Calculated properties

Within HSE06 on r²SCAN geometries, an In atom (bonded to 5 O at 2.09 to 2.24 Å) in indium zinc oxide (amorphous, 5 In per 1 Zn) (defect-free, quenched sample 7) (remark: such values missed their lab check, which had only other elements; a learned potential made the glass) is found to have a quadrupole coupling constant C_Q of ¹¹⁵In of -159 MHz.

An In atom (bonded to 6 O; 3.38 Å from the defect) (the lower in coupling of 2 such) at an O vacancy (charge 0; the missing O was bonded to 2 In and 1 Ga; nearest metals In at 1.7 Å, Ga at 1.9 Å, In at 2.4 Å, In at 3.4 Å and In at 3.4 Å) in indium gallium oxide (amorphous, 2 In per 1 Ga) was studied in LAK on r²SCAN geometries (remark: such values missed their lab check, which had only other elements; a learned potential made the glass; it may ionize in a larger cell), where its quadrupole coupling constant C_Q of ¹¹⁵In equals -56 MHz.

An In atom (bonded to 6 O; 3.69 Å from the defect) at an O vacancy holding two H (charge 0; as two H on metals; the missing O was bonded to 2 In and 1 Ga; nearest metals In at 1.8 Å, Ga at 2.0 Å, In at 2.9 Å, Zn at 3.1 Å and In at 3.3 Å) in amorphous In-Ga-Zn oxide (In:Ga:Zn = 3:1:1) was studied in HSE06 on r²SCAN geometries (remark: such values missed their lab check, which had only other elements; a learned potential made the glass; includes a lasting rearrangement of the glass), where its quadrupole coupling constant C_Q of ¹¹⁵In equals 261 MHz.

Within HSE06 on r²SCAN geometries, an In atom (bonded to 6 O; 3.68 Å from the defect) at an O vacancy (charge +2; the missing O was bonded to 4 In; nearest metals In at 2.2 Å, In at 2.4 Å, In at 2.5 Å, In at 2.7 Å and In at 3.6 Å) in amorphous indium gallium zinc oxide with an atomic ratio of In:Ga:Zn = 4:1:1 (remark: such values missed their lab check, which had only other elements; a learned potential made the glass) is found to have a quadrupole coupling constant C_Q of ¹¹⁵In of -93 MHz.

Within HSE06 on r²SCAN geometries, an In atom (bonded to 5 O; 3.36 Å from the defect) at an O vacancy (charge 0; the missing O was bonded to 3 In; nearest metals In at 1.3 Å, In at 1.7 Å, In at 3.4 Å, Zn at 3.5 Å and In at 3.5 Å) in amorphous In-Zn oxide (In:Zn = 2:1) (remark: such values missed their lab check, which had only other elements; a learned potential made the glass; the structure isn't a minimum in HSE06; it may ionize in a larger cell; includes a lasting rearrangement of the glass) is found to have a quadrupole coupling constant C_Q of ¹¹⁵In of -214 MHz.

Within r2SCAN meta-GGA, an In atom (bonded to 6 O; to 5 O without the defect; 3.89 Å from the defect) at an O vacancy with one H 2.2 Å away (charge -1; as H on metal; the missing O was bonded to 1 In, 1 Ga and 2 Zn; the metals nearest to the vacant site are Ga at 1.7 Å, Zn at 1.8 Å, Zn at 2.3 Å, In at 2.4 Å and Zn at 2.9 Å) in amorphous phase of InGaZnO4 (3 K/ps quench) (remark: such values missed their lab check, which had only other elements; a learned potential made the glass; metals trap two of the electrons, and in HSE06 such forms are almost never as stable as charge +1) is found to have a quadrupole coupling constant C_Q of ¹¹⁵In of 320 MHz and an asymmetry parameter η of the electric field gradient tensor of 0.39.

Within r2SCAN meta-GGA, an In atom (bonded to 6 O; 2.71 Å from the defect) at interstitial H (charge -1; as a hydroxyl; nearest metals Ga at 2.5 Å, Zn at 2.7 Å, In at 2.7 Å, Ga at 3.0 Å and In at 3.0 Å) in amorphous indium gallium zinc oxide with an atomic ratio of In:Ga:Zn = 1:4:1 (remark: such values missed their lab check, which had only other elements; a learned potential made the glass; it may ionize in a larger cell; metals trap two of the electrons, and in HSE06 such forms are almost never as stable as charge +1; includes a lasting rearrangement of the glass) is found to have a quadrupole coupling constant C_Q of ¹¹⁵In of 133 MHz and an asymmetry parameter η of the electric field gradient tensor of 0.82.

Within HSE06 on r²SCAN geometries, an In atom (bonded to 6 O and 1 H; to 6 O without the defect; 2.19 Å from the defect) at interstitial H (charge -1; as H on metal; nearest metals Zn at 1.6 Å, In at 2.2 Å, Zn at 2.4 Å, In at 3.1 Å and Zn at 3.1 Å) in indium zinc oxide (amorphous, 1 In per 2 Zn) (remark: such values missed their lab check, which had only other elements; a learned potential made the glass; usually not the lowest form at this charge) is found to have a quadrupole coupling constant C_Q of ¹¹⁵In of -126 MHz.